Simulation summary

| compound | system | theory | remark | core-level Ti 2p3/2 binding-energy shift (relative to the substrate's own line) [eV] |
|---|---|---|---|---|
| clean TiN(100) | surface Ti atom (bonded to 5 N, and to Cl of the adsorbate; level with the adsorbate-free surface's top heavy atom; one of 5 alike) beside the adsorbed product of the step WCl5 → WCl4* + Cl*, coverage 0.86 per nm² | RPBE ΔSCF on r²SCAN+rVV10 geometries | its lab check passed, but had no case like this; may be in another magnetic state; the product may have lower forms | 0.18 |
| clean anatase TiO2(101) | surface Ti atom (bonded to 5 O, and to N of the adsorbate; 0.8 Å below the adsorbate-free surface's top heavy atom) beside intact adsorbed N2O, coverage 0.86 per nm² | HSE06 ΔSCF on r²SCAN+rVV10 geometries | less sure for a transition metal in a compound | -0.07 |